DFT results

ordered Ge2.5Si4.5C (#8), point defect Ga_Si (site 6 of 9), 1 in 27 | r2SCAN | calculated highest occupied to lowest unoccupied eigenvalue gap: 0.000 eV
In4Ga3PAs6 (P1) | WC | calculated highest occupied to lowest unoccupied eigenvalue gap: 0.048 eV
ordered In0.8Ga0.2P0.2Sb0.8 (#8) | AM05 | calculated highest occupied to lowest unoccupied eigenvalue gap: 0.124 eV
Ba2Bi2Zn (#15), point defect Hg_Zn, 1 in 6 | LDA | calculated highest occupied to lowest unoccupied eigenvalue gap: 0.000 eV
ordered PbSe0.625Te0.375 (#166), neutral point defect Te_Pb (site 3 of 4), 48-atom cell | LDA | calculated highest occupied to lowest unoccupied eigenvalue gap: 0.000 eV
BaSi2 (P4332), Be substituting for Si, 12.5% Be | HSE06 | calculated highest occupied to lowest unoccupied eigenvalue gap: 0.000 eV
ordered Hf0.75Ti0.25S0.5Se1.5 (#156), point defect As_Se (site 4 of 6), 1 in 18 | r²SCAN+D3(BJ) | calculated highest occupied to lowest unoccupied eigenvalue gap: 0.000 eV
CoIn3Y8 (#186) | PBEsol | calculated highest occupied to lowest unoccupied eigenvalue gap: 0.184 eV
CrF4Ga (#15), point defect Si_Ga, 1 in 6 | HSE06 | calculated highest occupied to lowest unoccupied eigenvalue gap: 1.552 eV | net spin magnetic moment per cell: 19 μB | largest on-site spin moment: 3.308 μB
ordered Sn0.4375Ge0.5625 (#156), neutral point defect V_Sn (site 7 of 7), 48-atom cell | HSE06 | calculated highest occupied to lowest unoccupied eigenvalue gap: 0.000 eV
ordered Sn0.25Ge0.75Se0.25Te0.75 (#8), neutral point defect V_Te (next to 4 Ge and 2 Sn), 48-atom cell | r2SCAN | calculated highest occupied to lowest unoccupied eigenvalue gap: 0.119 eV
Bi8La4Zn3 (#42), neutral point defect O_i, 30-atom cell | LDA | calculated highest occupied to lowest unoccupied eigenvalue gap: 0.000 eV